Simulation summary

With r²SCAN, we obtain for NaTiAs (P4/nmm) a volume of 21.0 Å³/atom.
With MACE-MPA-0 (machine-learned potential), we obtain for Li4Hg2SiGeO8 (Pm) (remark: without LO-TO splitting) a highest-frequency Γ mode without LO–TO splitting of 804 cm^-1.
With PBE, we obtain for RuCoNi2 (Cc, no. 9) (+2.4% uniaxial strain along [100]) a longest Co–neighbour distance in the first coordination sphere of 2.656 Å and an average lateral strain of -0.649 %.
With HSE06@PBE, we obtain for In2AlAsSb2 (Imm2, no. 44) (at 1.5 GPa) a calculated lowest direct bandgap of 0.699 eV.
As measured, Cu2O (Pn-3m) has a highest zone-centre phonon of 79 meV (Γ4- (Γ15-) mode). Calculations on copper(I) oxide (Pn-3m, no. 224) with LDA (remark: without LO-TO splitting) yield a highest-frequency Γ mode without LO–TO splitting of 680 cm^-1.
Calculations on RuCuAl2 (Cmme, no. 67) (+1.2% uniaxial strain along [100]) with PBEsol yield a calculated band gap of 0.00 eV.
Calculations on alane (R-3c, no. 167) (-1.6% biaxial strain in the (0001) plane) with MACE-MPA-0 (machine-learned potential) yield a strain energy per atom of 1.112 meV per atom and an average in-plane stress (tensile positive) of -1.309 GPa.
Calculations on SnAs2Se2Te2 (R3m, no. 160) (on the lattice of SnSb2Se2Te2) with rev-vdW-DF2 yield a mean NN distance of 2.872 Å and a mean bond length between the As site and its 6 nearest neighbours of 2.959 Å.
Calculations on hafnium germanate (P-421m, no. 113) with MACE-MPA-0 (machine-learned potential) yield a shear modulus (VRH average) of 99.79 GPa, a VRH Young's modulus of 254.1 GPa, a single-crystal elastic constant C11 of 239.8 GPa, a single-crystal elastic constant C12 of 153.2 GPa, a single-crystal elastic constant C13 of 129.7 GPa and a single-crystal elastic constant C33 of 408.2 GPa.
With PBE, we obtain for WMoO6 (P4/mmm, no. 123) (at 7.5 GPa) a density of states within about 0.2 eV of the Fermi energy of 0.068 states/eV per atom.
With LAK, we obtain for post-perovskite calcium iridate a density of states within about 0.2 eV of the Fermi energy of 0.610 states/eV per atom.
With PBE0, we obtain for LaTeCl (P4/nmm) (-1.2% uniaxial strain along [110]) a calculated lowest direct bandgap of 1.758 eV.